Calculations on rock-salt PbTe [Fm-3m] (+1.2% shear strain between [110] and [001]) with DFT-PBEsol yield a strain energy E_s of 0.221 meV atom⁻¹ and a shearing stress of 0.177 GPa.

With DFT-PBEsol, we obtain for Sc2Mg3Ge [Pm] (on the lattice of Sc2Pb3Ge) (remark: doubtful: it relaxed to a cell whose proportions differ from the given one's by over 8%) a mean density of states in a window of roughly ±0.2 eV centred on E_F of 0.658 states/eV per atom.